The (010) surface of InGaAlAs3 (Imm2) (8.2 Å film) was studied in PBEsol, where its ionization energy equals 5.0 eV. Within PBE+D3(BJ), a (010)-oriented InTe surface (C2/m, monoclinic) (film 6.7 angstroms in thickness) is found to have an ionization energy of 4.7 eV. Within PBE, the (111) surface of pyrite-type MgTe2 (Pa-3) (12.3 Å film) is found to have an ionization energy of 5.6 eV. a (010)-oriented Ta2O5 surface (Cmmm, orthorhombic) (film 19.5 angstroms in thickness) was studied in PW91, where its ionization energy equals 5.6 eV.